Task: estimate the PBEsol result for Cd2As3I [C2/c] (+2% (010) biaxial strain).
Answer: hole mass (harmonic mean over directions) 0.519 m_e, energy relative to the unstrained cell 3.729 meV/atom and mean in-plane stress, positive in tension 1.222 GPa

Task: estimate the r²SCAN result for BaCuAg2In intermetallic [I4mm].
Answer: density of states within about 0.2 eV of the Fermi level 0.446 states/eV per atom

Task: estimate the PET-MAD-S 1.6 (machine-learned potential) result for Ni3AgCuGa3 intermetallic [Pmm2] (under 8 GPa).
Answer: volume 12.3 Å³ per atom

Q: What does EAM (force field) give for Ti3Co2Au3 intermetallic [P-62m]?
A: The shear modulus (Hill average) is 34.43 GPa, the Young's modulus (Hill average) is 94.86 GPa, the elastic constant C11 is 168.8 GPa, the elastic constant C12 is 112.4 GPa, the elastic constant C13 is 108.3 GPa and the elastic constant C33 is 167.6 GPa.